Relaxed structures from a DFT study of ZrN (Fm-3m); in tension along [221]

They can include metastable forms, forms that only their symmetry keeps from distorting, and reference structures, such as a clean host or a free molecule. Many lattices were held, and may come from another functional.

The crystal (ZrN), relaxed in r2SCAN with its tensile strain held at 1% and its other strains free:
{"group": "C2/m", "cell": {"a": 5.609, "b": 3.231, "c": 3.27, "beta": 125.18}, "sites": [["N", "2d", 0, 0.5, 0.5], ["Zr", "2a", 0, 0, 0]]}

The crystal (ZrN), relaxed in r2SCAN with its tensile strain held at 2.5% and its other strains free:
{"group": "C2/m", "cell": {"a": 5.599, "b": 3.214, "c": 3.311, "beta": 125.1}, "sites": [["N", "2d", 0, 0.5, 0.5], ["Zr", "2a", 0, 0, 0]]}

The crystal (ZrN), relaxed in r2SCAN with its tensile strain held at 5% and its other strains free:
{"group": "C2/m", "cell": {"a": 5.586, "b": 3.189, "c": 3.382, "beta": 125.04}, "sites": [["N", "2d", 0, 0.5, 0.5], ["Zr", "2a", 0, 0, 0]]}

The crystal (ZrN), relaxed in r2SCAN with its tensile strain held at 7.5% and its other strains free:
{"group": "C2/m", "cell": {"a": 5.574, "b": 3.166, "c": 3.454, "beta": 125.06}, "sites": [["N", "2d", 0, 0.5, 0.5], ["Zr", "2a", 0, 0, 0]]}

The crystal (ZrN), relaxed in r2SCAN with its tensile strain held at 10% and its other strains free:
{"group": "C2/m", "cell": {"a": 5.569, "b": 3.148, "c": 3.53, "beta": 125.28}, "sites": [["N", "2d", 0, 0.5, 0.5], ["Zr", "2a", 0, 0, 0]]}

The crystal (ZrN), relaxed in r2SCAN with its tensile strain held at 12.5% and its other strains free:
{"group": "C2/m", "cell": {"a": 5.564, "b": 3.137, "c": 3.608, "beta": 125.58}, "sites": [["N", "2d", 0, 0.5, 0.5], ["Zr", "2a", 0, 0, 0]]}

The crystal (ZrN), relaxed in r2SCAN with its tensile strain held at 15% and its other strains free:
{"group": "C2/m", "cell": {"a": 5.569, "b": 3.124, "c": 3.689, "beta": 126.04}, "sites": [["N", "2d", 0, 0.5, 0.5], ["Zr", "2a", 0, 0, 0]]}

The crystal (ZrN), relaxed in r2SCAN with its tensile strain held at 17.5% and its other strains free:
{"group": "C2/m", "cell": {"a": 5.579, "b": 3.114, "c": 3.774, "beta": 126.72}, "sites": [["N", "2d", 0, 0.5, 0.5], ["Zr", "2a", 0, 0, 0]]}

The crystal (ZrN), relaxed in r2SCAN with its tensile strain held at 20% and its other strains free:
{"group": "C2/m", "cell": {"a": 5.593, "b": 3.103, "c": 3.859, "beta": 127.37}, "sites": [["N", "2d", 0, 0.5, 0.5], ["Zr", "2a", 0, 0, 0]]}

The crystal (ZrN), relaxed in r2SCAN with its tensile strain held at 22.5% and its other strains free:
{"group": "C2/m", "cell": {"a": 5.607, "b": 3.093, "c": 3.944, "beta": 128.03}, "sites": [["N", "2d", 0, 0.5, 0.5], ["Zr", "2a", 0, 0, 0]]}

The crystal (ZrN), relaxed in r2SCAN with its tensile strain held at 25% and its other strains free:
{"group": "C2/m", "cell": {"a": 5.635, "b": 3.091, "c": 4.032, "beta": 128.84}, "sites": [["N", "2d", 0, 0.5, 0.5], ["Zr", "2a", 0, 0, 0]]}

The crystal (ZrN), relaxed in r2SCAN with its tensile strain held at 27.5% and its other strains free:
{"group": "C2/m", "cell": {"a": 5.658, "b": 3.095, "c": 4.12, "beta": 129.6}, "sites": [["N", "2d", 0, 0.5, 0.5], ["Zr", "2a", 0, 0, 0]]}

The crystal (ZrN), relaxed in r2SCAN with its tensile strain held at 32.5% and its other strains free:
{"group": "C2/m", "cell": {"a": 5.711, "b": 3.101, "c": 4.29, "beta": 130.87}, "sites": [["N", "2d", 0, 0.5, 0.5], ["Zr", "2a", 0, 0, 0]]}

The crystal (ZrN), relaxed in r2SCAN with its tensile strain held at 35% and its other strains free:
{"group": "C2/m", "cell": {"a": 5.749, "b": 3.106, "c": 4.336, "beta": 130.98}, "sites": [["N", "2a", 0, 0, 0], ["Zr", "2c", 0, 0, 0.5]]}

The crystal (ZrN), relaxed in r2SCAN with its tensile strain held at 37.5% and its other strains free:
{"group": "C2/m", "cell": {"a": 5.789, "b": 3.111, "c": 4.318, "beta": 130.13}, "sites": [["N", "2a", 0, 0, 0], ["Zr", "2c", 0, 0, 0.5]]}

The crystal (ZrN), relaxed in r2SCAN with its tensile strain held at 30% and its other strains free:
{"group": "C2/m", "cell": {"a": 5.68, "b": 3.097, "c": 4.203, "beta": 130.18}, "sites": [["N", "2d", 0, 0.5, 0.5], ["Zr", "2a", 0, 0, 0]]}

The crystal (ZrN), relaxed in PBEsol with its tensile strain held at 1% and its other strains free:
{"group": "C2/m", "cell": {"a": 5.569, "b": 3.208, "c": 3.246, "beta": 125.18}, "sites": [["N", "2d", 0, 0.5, 0.5], ["Zr", "2a", 0, 0, 0]]}

The crystal (ZrN), relaxed in PBEsol with its tensile strain held at 2.5% and its other strains free:
{"group": "C2/m", "cell": {"a": 5.559, "b": 3.19, "c": 3.287, "beta": 125.08}, "sites": [["N", "2d", 0, 0.5, 0.5], ["Zr", "2a", 0, 0, 0]]}

The crystal (ZrN), relaxed in PBEsol with its tensile strain held at 5% and its other strains free:
{"group": "C2/m", "cell": {"a": 5.547, "b": 3.162, "c": 3.357, "beta": 125.0}, "sites": [["N", "2d", 0, 0.5, 0.5], ["Zr", "2a", 0, 0, 0]]}

The crystal (ZrN), relaxed in PBEsol with its tensile strain held at 7.5% and its other strains free:
{"group": "C2/m", "cell": {"a": 5.535, "b": 3.138, "c": 3.428, "beta": 124.98}, "sites": [["N", "2d", 0, 0.5, 0.5], ["Zr", "2a", 0, 0, 0]]}

The crystal (ZrN), relaxed in PBEsol with its tensile strain held at 10% and its other strains free:
{"group": "C2/m", "cell": {"a": 5.529, "b": 3.119, "c": 3.503, "beta": 125.18}, "sites": [["N", "2d", 0, 0.5, 0.5], ["Zr", "2a", 0, 0, 0]]}

The crystal (ZrN), relaxed in PBEsol with its tensile strain held at 12.5% and its other strains free:
{"group": "C2/m", "cell": {"a": 5.523, "b": 3.107, "c": 3.579, "beta": 125.41}, "sites": [["N", "2d", 0, 0.5, 0.5], ["Zr", "2a", 0, 0, 0]]}

The crystal (ZrN), relaxed in PBEsol with its tensile strain held at 15% and its other strains free:
{"group": "C2/m", "cell": {"a": 5.528, "b": 3.091, "c": 3.658, "beta": 125.81}, "sites": [["N", "2d", 0, 0.5, 0.5], ["Zr", "2a", 0, 0, 0]]}

The crystal (ZrN), relaxed in PBEsol with its tensile strain held at 17.5% and its other strains free:
{"group": "C2/m", "cell": {"a": 5.532, "b": 3.082, "c": 3.74, "beta": 126.38}, "sites": [["N", "2d", 0, 0.5, 0.5], ["Zr", "2a", 0, 0, 0]]}

The crystal (ZrN), relaxed in PBEsol with its tensile strain held at 20% and its other strains free:
{"group": "C2/m", "cell": {"a": 5.551, "b": 3.071, "c": 3.826, "beta": 127.1}, "sites": [["N", "2d", 0, 0.5, 0.5], ["Zr", "2a", 0, 0, 0]]}

The crystal (ZrN), relaxed in PBEsol with its tensile strain held at 22.5% and its other strains free:
{"group": "C2/m", "cell": {"a": 5.559, "b": 3.061, "c": 3.908, "beta": 127.68}, "sites": [["N", "2d", 0, 0.5, 0.5], ["Zr", "2a", 0, 0, 0]]}

The crystal (ZrN), relaxed in PBEsol with its tensile strain held at 25% and its other strains free:
{"group": "C2/m", "cell": {"a": 5.577, "b": 3.058, "c": 3.992, "beta": 128.31}, "sites": [["N", "2d", 0, 0.5, 0.5], ["Zr", "2a", 0, 0, 0]]}

The crystal (ZrN), relaxed in PBEsol with its tensile strain held at 27.5% and its other strains free:
{"group": "C2/m", "cell": {"a": 5.6, "b": 3.06, "c": 4.079, "beta": 129.05}, "sites": [["N", "2d", 0, 0.5, 0.5], ["Zr", "2a", 0, 0, 0]]}

The crystal (ZrN), relaxed in PBEsol with its tensile strain held at 30% and its other strains free:
{"group": "C2/m", "cell": {"a": 5.622, "b": 3.061, "c": 4.162, "beta": 129.65}, "sites": [["N", "2d", 0, 0.5, 0.5], ["Zr", "2a", 0, 0, 0]]}

The crystal (ZrN), relaxed in PBEsol with its tensile strain held at 35% and its other strains free:
{"group": "C2/m", "cell": {"a": 5.669, "b": 3.072, "c": 4.328, "beta": 130.89}, "sites": [["N", "2c", 0, 0, 0.5], ["Zr", "2a", 0, 0, 0]]}

The crystal (ZrN), relaxed in PBEsol with its tensile strain held at 37.5% and its other strains free:
{"group": "C2/m", "cell": {"a": 5.698, "b": 3.081, "c": 4.31, "beta": 129.97}, "sites": [["N", "2c", 0, 0, 0.5], ["Zr", "2a", 0, 0, 0]]}

The crystal (ZrN), relaxed in PBEsol with its tensile strain held at 32.5% and its other strains free:
{"group": "C2/m", "cell": {"a": 5.643, "b": 3.065, "c": 4.245, "beta": 130.26}, "sites": [["N", "2d", 0, 0.5, 0.5], ["Zr", "2a", 0, 0, 0]]}

The crystal (ZrN), relaxed in RPBE with its tensile strain held at 1% and its other strains free:
{"group": "C2/m", "cell": {"a": 5.649, "b": 3.255, "c": 3.294, "beta": 125.19}, "sites": [["N", "2d", 0, 0.5, 0.5], ["Zr", "2a", 0, 0, 0]]}

The crystal (ZrN), relaxed in RPBE with its tensile strain held at 2.5% and its other strains free:
{"group": "C2/m", "cell": {"a": 5.639, "b": 3.238, "c": 3.335, "beta": 125.1}, "sites": [["N", "2d", 0, 0.5, 0.5], ["Zr", "2a", 0, 0, 0]]}

The crystal (ZrN), relaxed in RPBE with its tensile strain held at 5% and its other strains free:
{"group": "C2/m", "cell": {"a": 5.625, "b": 3.213, "c": 3.406, "beta": 125.03}, "sites": [["N", "2d", 0, 0.5, 0.5], ["Zr", "2a", 0, 0, 0]]}

The crystal (ZrN), relaxed in RPBE with its tensile strain held at 7.5% and its other strains free:
{"group": "C2/m", "cell": {"a": 5.614, "b": 3.19, "c": 3.479, "beta": 125.08}, "sites": [["N", "2d", 0, 0.5, 0.5], ["Zr", "2a", 0, 0, 0]]}

The crystal (ZrN), relaxed in RPBE with its tensile strain held at 10% and its other strains free:
{"group": "C2/m", "cell": {"a": 5.609, "b": 3.174, "c": 3.556, "beta": 125.32}, "sites": [["N", "2d", 0, 0.5, 0.5], ["Zr", "2a", 0, 0, 0]]}

The crystal (ZrN), relaxed in RPBE with its tensile strain held at 12.5% and its other strains free:
{"group": "C2/m", "cell": {"a": 5.606, "b": 3.163, "c": 3.635, "beta": 125.63}, "sites": [["N", "2d", 0, 0.5, 0.5], ["Zr", "2a", 0, 0, 0]]}

The crystal (ZrN), relaxed in RPBE with its tensile strain held at 15% and its other strains free:
{"group": "C2/m", "cell": {"a": 5.609, "b": 3.152, "c": 3.716, "beta": 126.09}, "sites": [["N", "2d", 0, 0.5, 0.5], ["Zr", "2a", 0, 0, 0]]}

The crystal (ZrN), relaxed in RPBE with its tensile strain held at 17.5% and its other strains free:
{"group": "C2/m", "cell": {"a": 5.618, "b": 3.145, "c": 3.802, "beta": 126.78}, "sites": [["N", "2d", 0, 0.5, 0.5], ["Zr", "2a", 0, 0, 0]]}

The crystal (ZrN), relaxed in RPBE with its tensile strain held at 20% and its other strains free:
{"group": "C2/m", "cell": {"a": 5.631, "b": 3.137, "c": 3.887, "beta": 127.4}, "sites": [["N", "2d", 0, 0.5, 0.5], ["Zr", "2a", 0, 0, 0]]}

The crystal (ZrN), relaxed in RPBE with its tensile strain held at 22.5% and its other strains free:
{"group": "C2/m", "cell": {"a": 5.641, "b": 3.131, "c": 3.971, "beta": 128.02}, "sites": [["N", "2d", 0, 0.5, 0.5], ["Zr", "2a", 0, 0, 0]]}

The crystal (ZrN), relaxed in RPBE with its tensile strain held at 25% and its other strains free:
{"group": "C2/m", "cell": {"a": 5.67, "b": 3.13, "c": 4.06, "beta": 128.81}, "sites": [["N", "2d", 0, 0.5, 0.5], ["Zr", "2a", 0, 0, 0]]}

The crystal (ZrN), relaxed in RPBE with its tensile strain held at 32.5% and its other strains free:
{"group": "C2/m", "cell": {"a": 5.731, "b": 3.149, "c": 4.316, "beta": 130.76}, "sites": [["N", "2d", 0, 0.5, 0.5], ["Zr", "2a", 0, 0, 0]]}

The crystal (ZrN), relaxed in RPBE with its tensile strain held at 35% and its other strains free:
{"group": "C2/m", "cell": {"a": 5.761, "b": 3.159, "c": 4.359, "beta": 130.78}, "sites": [["N", "2c", 0, 0, 0.5], ["Zr", "2a", 0, 0, 0]]}

The crystal (ZrN), relaxed in RPBE with its tensile strain held at 30% and its other strains free:
{"group": "C2/m", "cell": {"a": 5.708, "b": 3.141, "c": 4.231, "beta": 130.11}, "sites": [["N", "2d", 0, 0.5, 0.5], ["Zr", "2a", 0, 0, 0]]}

The crystal (ZrN), relaxed in RPBE with its tensile strain held at 27.5% and its other strains free:
{"group": "C2/m", "cell": {"a": 5.686, "b": 3.135, "c": 4.145, "beta": 129.46}, "sites": [["N", "2d", 0, 0.5, 0.5], ["Zr", "2a", 0, 0, 0]]}
